Simulation summary

formula & space group & functional & result \\
\hline
AgIn$_4$GaSe$_8$ (silver indium gallium selenide) & P$\bar{4}$2m, #111 & r2SCAN+rVV10 & V$_{zz}$(Ag) -0.90 ×10²¹ V/m²; EFG asymmetry parameter η at the Ag site 0.00; V$_{zz}$(In) -7.48 ×10²¹ V/m²; EFG asymmetry parameter η at the In site 0.87; absolute value of eQV_zz/h at the indium nucleus 140 MHz; max. NQR freq. (In) 21.8 MHz \\
Co$_2$ZrSiB & I4mm, #107 & r2SCAN & V$_{zz}$(Zr) -3.62 ×10²¹ V/m²; EFG asymmetry parameter η at the Zr site 0.00; absolute value of eQV_zz/h at the zirconium nucleus 15.4 MHz; max. NQR freq. (Zr) 4.63 MHz; V$_{zz}$(Co) -0.84 ×10²¹ V/m²; EFG asymmetry parameter η at the Co site 0.92 \\
C$_{11}$H$_{13}$Cl$_2$N$_3$OPt & P$\bar{1}$, #2 & r2SCAN+rVV10 & V$_{zz}$(O) -17.6 ×10²¹ V/m²; EFG asymmetry parameter η at the O site 0.20; absolute value of eQV_zz/h at the oxygen nucleus 10.9 MHz; max. NQR freq. (O) 3.24 MHz \\
intermetallic Mg$_4$ZnGa & R$\bar{3}$m, #166 & r2SCAN & V$_{zz}$(Zn) -0.96 ×10²¹ V/m²; EFG asymmetry parameter η at the Zn site 0.00; absolute value of eQV_zz/h at the zinc nucleus 2.82 MHz; max. NQR freq. (Zn) 0.847 MHz; V$_{zz}$(Ga) 1.79 ×10²¹ V/m²; EFG asymmetry parameter η at the Ga site 0.00 \\
intermetallic Sc$_8$CoCu$_2$ & C2/m, #12 & r2SCAN & V$_{zz}$(Co) -2.73 ×10²¹ V/m²; EFG asymmetry parameter η at the Co site 0.61; absolute value of eQV_zz/h at the cobalt nucleus 27.7 MHz; max. NQR freq. (Co) 5.69 MHz; V$_{zz}$(Cu) -4.06 ×10²¹ V/m²; EFG asymmetry parameter η at the Cu site 0.43 \\
intermetallic ScRuGa$_3$ & Pm$\bar{3}$m, #221 & r2SCAN & V$_{zz}$(Sc) 3.73 ×10²¹ V/m²; EFG asymmetry parameter η at the Sc site 0.00; absolute value of eQV_zz/h at the scandium nucleus 19.8 MHz; max. NQR freq. (Sc) 4.25 MHz; V$_{zz}$(Ru) 1.70 ×10²¹ V/m²; EFG asymmetry parameter η at the Ru site 0.00 \\
RbTlBr$_4$ (rubidium thallium bromide) & Pnna, #52 & r2SCAN+rVV10 & V$_{zz}$(Rb) -1.05 ×10²¹ V/m²; EFG asymmetry parameter η at the Rb site 0.58; absolute value of eQV_zz/h at the rubidium nucleus 3.40 MHz; max. NQR freq. (Rb) 1.79 MHz; V$_{zz}$(Tl) -7.29 ×10²¹ V/m²; EFG asymmetry parameter η at the Tl site 0.99 \\
RhKSeS & R3m, #160 & r2SCAN & V$_{zz}$(K) -3.34 ×10²¹ V/m²; EFG asymmetry parameter η at the K site 0.00; absolute value of eQV_zz/h at the potassium nucleus 4.87 MHz; max. NQR freq. (K) 2.44 MHz; V$_{zz}$(Rh) 2.22 ×10²¹ V/m²; EFG asymmetry parameter η at the Rh site 0.00 \\
NpK$_2$Br$_2$Cl$_4$ & I4/mmm, #139 & r2SCAN+U & V$_{zz}$(K) 0.26 ×10²¹ V/m²; EFG asymmetry parameter η at the K site 0.00; absolute value of eQV_zz/h at the potassium nucleus 0.374 MHz; max. NQR freq. (K) 0.187 MHz; V$_{zz}$(Br) 5.81 ×10²¹ V/m²; EFG asymmetry parameter η at the Br site 0.00 \\
Eu$_2$MgB$_2$O$_6$ & C2/m, #12 & r2SCAN & V$_{zz}$(Eu) 11.7 ×10²¹ V/m²; EFG asymmetry parameter η at the Eu site 0.04; absolute value of eQV_zz/h at the europium nucleus 256 MHz; max. NQR freq. (Eu) 76.9 MHz; V$_{zz}$(Mg) 0.96 ×10²¹ V/m²; EFG asymmetry parameter η at the Mg site 0.70 \\
Ra$_2$AcAg$_5$S$_6$ (radium actinium silver sulfide) & C2/m, #12 & r2SCAN+rVV10 & V$_{zz}$(Ra) 5.17 ×10²¹ V/m²; EFG asymmetry parameter η at the Ra site 0.88; V$_{zz}$(Ac) -8.50 ×10²¹ V/m²; EFG asymmetry parameter η at the Ac site 0.38 \\
Ag$_3$TeF$_7$ & Cmc2$_1$, #36 & r2SCAN & V$_{zz}$(Te) -31.1 ×10²¹ V/m²; EFG asymmetry parameter η at the Te site 0.13 \\